First-principles data

crystal, case, theory, remark, net growth per cycle (GPC) of Ru at 100 °C [atoms/nm²]
"thermal ALD of Ru on Ru(10-15) from Ru(acac)2(CO)2, then HCOOH", "doses: 10 Pa for 2 s then 100 Pa for 10 s, with 5 s purges, acac: acetylacetonate", a mean-field microkinetic model on optB88-vdW//rev-vdW-DF2 (worse than guessing on published processes), "this model missed its lab check; every site acts as a step edge in the model; the precursor already loosens a ligand as it lands; the model has no sink for the precursor's carbon, so any that stays limits growth; no growth of Ru, with solid C favoured; that may be false, as this functional puts deposition too far uphill; not yet steady", 0.00